DFT results

Formula; Space group; Case; Functional; Electron effective mass m* [m_e]
Mg₂SiO₄; Fd3̄m; uniaxial strain ∥ [110]: -2.4%, transverse dimensions constant; mBJ; 0.45